Simulation summary

[DFT-PBEsol] InZn3Ag3 (P63/m), (0001) facet, film thickness 11.6 Å: work function Φ = 4.6 eV
[PBEsol+DMFT] ZnMn4N3 (P63/mmc), Al-for-Zn substitution, 16.7% Al-doped: maximum PM-phase persistent d-shell moment = 2.870 Bohr magnetons, highest instantaneous on-site magnetic moment of the d electrons = 3.204 Bohr magnetons
[DFT-r2SCAN] ZnPt3Ca2 (R-3m), neutral Ca-site vacancy, 24-atom supercell: average outward movement of the atoms coordinating the defect site = -0.044 Å, maximum atomic displacement in the host lattice = 0.616 Å
[HSEsol] AuMoTi2 (P4/mmm), (110) facet, film thickness 4.5 Å (remark: doubtful: it includes the strain energy of another functional's geometry): E_surf = 2.2 J/m2
[DFT-r2SCAN] Mo4WV3 (P4/mmm): density of electronic states g(E) within roughly 0.4 eV on either side of the Fermi level = 0.608 states/eV per atom
[DFT-PBEsol] Al2GaCo3 (P4/mmm), Pb-for-Ga substitution, on 1 of 4 sublattice sites: substitution energy E_sub = 3.1 eV
[DFT-r2SCAN] AgIn, (100) film, about 13 Å thick (on the ordered crystal's own axes), with Al for the outermost In: work function Φ = 4.3 eV
[SCAN] Cd2Zn2STe3 (Cmm2) (remark: doubtful: it includes the strain energy of another functional's geometry): ΔH_mix relative to Cd4STe3 (P-43m) and Zn4STe3 (P-43m) = 12.97 meV/atom